Calculated properties

| formula | symmetry | case | functional | remark | result |
|---|---|---|---|---|---|
| monoclinic Hf3Sb2O9 | C2, #5 | (100)-oriented surface | DFT-r2SCAN | perhaps lowered by a distortion | specific surface energy 0.6 J m⁻² |
| rhombohedral Be7Al2SiB2O15 | R3m, #160 | - | DFT-r2SCAN | - | density 3.10 g/cm³; E_hull (compound itself excluded from the hull) 159 meV atom⁻¹; cohesive energy (E_coh) 6.28 eV per atom |
| monoclinic MnTiSiO5 | C2/c, #15 | (100)-oriented surface | r2SCAN+U | - | specific surface energy 0.9 J m⁻² |
| KYZr2Te6 | P-31m | - | DFT-r2SCAN | - | ΔEf -1.3 eV per atom |
| triclinic HgCd3Sb3As2P3 | P1, #1 | - | DFT-HSE06 | - | magnetic moment per atom 0.0 μB/atom |
| tetragonal BaSrV2O6 | P4/mmm, #123 | - | DFT-r2SCAN | - | bulk modulus 191 GPa |
| rhombohedral CaPb2SnTe4 | R-3m, #166 | - | DFT-HSE06 | - | magnetic moment per atom 0.0 μB/atom |
| rhombohedral MgHfH4 | R-3m, #166 | - | DFT-PBEsol | - | ρph(300 K) along the highest-conductivity axis, with SOC 11.07 μΩ·cm; ratio of the largest to the smallest principal resistivity with spin-orbit coupling (SOC) 506.71; phonon-limited resistivity at 77 K from the Ziman formula, including spin-orbit coupling 2.54 μΩ·cm; phonon-limited TCR at 300 K with SOC 0.416 % per K; Drude relaxation time at 300 K with spin-orbit coupling 21.5 fs; PBEsol+SOC intraband plasma frequency 3.71 eV |
| orthorhombic CdGaAsS | I212121, #24 | - | DFT-HSE06 | - | calculated VBM–CBM gap 1.5 eV |
| monoclinic In16O17 | Cm, #8 | - | DFT-r2SCAN | - | mean atomic volume 18 Å³ per atom |
| TcAlGe | P4/mmm | - | DFT-r2SCAN | - | mean atomic volume 14 Å³ per atom |
| cubic CaHgSi | F-43m, #216 | (111)-oriented surface | DFT-r2SCAN | perhaps lowered by a distortion | specific surface energy 0.6 J m⁻² |
| Sr3LaO4 | Pm-3m | wavelength: 555, thickness: 200 | PBEsol, from the optical spectrum | - | ħω_p (Drude) 3.78 eV |
| CsSbCl3 | Pm-3m | - | r2SCAN+rVV10 | - | shear elastic modulus 7 GPa; tensile modulus 19 GPa |
| rhombohedral GaSi4C4N | R3m, #160 | - | HSEsol | - | ΔEf -0.4 eV per atom |
| tetragonal Cs4MnO4 | I-4, #82 | - | r2SCAN+U | - | mean atomic volume 25 Å³ per atom |